First-principles data

When Sc3SbGa4O12 (P2, #3) is calculated with r2SCAN meta-GGA (remark: doubtful: the cell and its end members may not have kept one structure), the energy of mixing ΔE_mix (reference states: ScGaO3 and SbGaO3, both in space group Pcca) is 9.303 meV/atom.